{"compound": "stannite Cu2CdSiTe4", "space_group": "I-42m, no. 121", "system": "(110) in-plane biaxial strain of +2%", "method": "DFT (r2SCAN)", "remark": "without LO-TO splitting", "highest phonon wavenumber at q = 0 (without LO–TO splitting) [1/cm]": 340}
{"compound": "MnAu5", "space_group": "P-62m, no. 189", "system": "at p = 3 GPa", "method": "DFT (PBEsol)", "magnetic moment per atom [μB/atom]": 0.7}
{"compound": "ordered Sn0.5Si2.5C", "space_group": "Amm2, no. 38", "method": "PET-OMAD-S (machine-learned potential)", "volume [Å³ per atom]": 16}
{"compound": "GaAlBiSb", "space_group": "Cc, no. 9", "method": "DFT (r2SCAN)", "average distance d_avg from Bi to the 4 nearest atoms [angstrom]": 2.745, "average distance d_avg from Sb to the 4 nearest atoms [angstrom]": 2.674}
{"compound": "LaBiIn2O6", "space_group": "Imm2", "method": "DFT (r2SCAN)", "remark": "without LO-TO splitting", "highest phonon wavenumber at q = 0 (without LO–TO splitting) [1/cm]": 637}
{"compound": "TcPd2PtO6", "space_group": "Cmmm, no. 65", "method": "OFR2", "ΔH_f [eV per atom]": -0.7}
{"compound": "Hf3MoC4", "space_group": "Cmmm, no. 65", "method": "MACE-MPA-0 (machine-learned potential)", "bulk modulus B [GPa]": 305}
{"compound": "TiCu2", "space_group": "P6/mmm", "method": "DFT (PBEsol)", "θ_D^el [K]": 418.1}
{"compound": "Pt2Cu3", "space_group": "R-3m", "method": "vdW-DF3-opt1", "ΔH_f [eV per atom]": -0.1}
{"compound": "MoV2C2", "space_group": "R-3m, no. 166", "method": "AM05", "volume [Å³ per atom]": 10}
{"compound": "Cs2HgI", "space_group": "Cmcm, no. 63", "method": "DFT (r2SCAN)", "remark": "without LO-TO splitting", "highest phonon wavenumber at q = 0 (without LO–TO splitting) [1/cm]": 70}
{"compound": "B3N2P", "space_group": "I-4m2, no. 119", "method": "GAM", "G_Hill [GPa]": 256.3, "Young's modulus (Voigt–Reuss–Hill average) [GPa]": 574.6, "elastic stiffness constant C11 [GPa]": 575.6, "elastic stiffness constant C12 [GPa]": 38.50, "elastic stiffness constant C13 [GPa]": 120.0}
{"compound": "ZrGe2S5Te", "space_group": "Cm", "method": "rVV10", "bulk modulus B [GPa]": 31}
{"compound": "Sr2ScAgF8", "space_group": "I4/mmm, no. 139", "method": "PET-MAD-S 1.6+D3(BJ) (machine-learned potential)", "remark": "without LO-TO splitting", "highest phonon wavenumber at q = 0 (without LO–TO splitting) [1/cm]": 438}
{"compound": "NiGe2", "space_group": "Fm-3m", "method": "DFT (LDA)", "volume [Å³ per atom]": 15}
{"compound": "CsNbCl6 (cesium hexachloroniobate(V))", "space_group": "R-3, no. 148", "method": "PET-MAD-S 1.6 (machine-learned potential)", "ΔH_f [eV per atom]": -1.8}